Ba2SnOF6 [Cc]
functional: DFT-r2SCAN
modulus of rigidity: 27.3 GPa
Young's modulus (Y): 71.3 GPa
Poisson's ratio ν: 0.30
theoretical density: 5.43 g cm⁻³
inverse volume compressibility: 59.0 GPa
universal elastic anisotropy index: 0.96